r2SCAN gives hcp Ru (11-23)[1-100] symmetric tilt grain boundary containing Cu (one impurity atom per 0.83 nm²) (remark: this method missed its lab check) an E_seg at the most favorable segregation site, relative to a substitutional site in bulk Ru (negative if bound) of -0.69 eV.